Task: estimate the LDA result for Y4Ti3SnO14 (space group R-3m) (remark: doubtful).
Answer: hole mass (harmonic mean over directions) 1.103 m_e

Task: estimate the PBEsol result for monoclinic Nb2Mn2O7 (space group C2/m) (remark: not the ground state).
Answer: hole mass (harmonic mean over directions) 1.497 m_e, shear modulus (Hill average) 15.92 GPa, Young's modulus (Hill average) 45.46 GPa, highest zone-centre vibration of the computed cell 860.5 cm⁻¹, largest spin moment on one atom 3.916 μB and Poisson's ratio (Hill average) 0.428

Q: What does r2SCAN give for trigonal Al2InP2As (space group P3m1)?
A: The hole mass (harmonic mean over directions) is 0.286 m_e.

Task: estimate the PBE result for tetragonal Hf2GeSiO8 (space group I-4).
Answer: hole mass (harmonic mean over directions) 1.499 m_e